First-principles data

According to GGA-PBEsol, the (010) surface of HfTaSi in Amm2 (3.5 Å film) has a work function Φ of 3.93 eV. According to GGA-PBEsol, a MnCo$_{3}$(110) slab in P4/mmm (3.9-Å-thick slab) has a mean distance to the closest neighbouring atom of 2.339 Å, a height difference between the highest and lowest nuclei in the film of 2.111 Å and a shortest interatomic distance of 2.301 Å. According to AM05, B2 RuAl has a DOS within ~0.4 eV of E$_{F}$ of 0.718 states/eV per atom. At the GGA-PBE level, sudburyite (PdSb) shows a DOS within ~0.2 eV of E$_{F}$ of 0.426 states/eV per atom and an average Fermi velocity of 8.294 10⁵ m/s. According to HSE06@PBE, a 2D sheet of ordered InSe$_{0.5}$S$_{0.5}$ in P6$_{3}$mc (2 ML) (remark: doubtful) has an electron affinity of 4.62 eV. At the RPBE+U level, a neutral Al vacancy (next to 8 Al, 2 Mo and 2 Ti) in TiMoAl6 in C2/m (24-atom cell) shows a DOS within ~0.4 eV of E$_{F}$ of 0.365 states/eV per atom. At the DFT-LDA level, ordered In$_{0.25}$Sc$_{0.125}$Ga$_{0.125}$Al$_{0.5}$N in Cm shows an average volume per atom of 12.0 Å3/atom. At the optB88-vdW level, a HfZrTiN$_{3}$(11-20) slab in P3m1 (9.4-Å-thick slab) (remark: doubtful: it includes the strain energy of another functional's geometry) shows a γ$_{surf}$ of 2.89 J m⁻².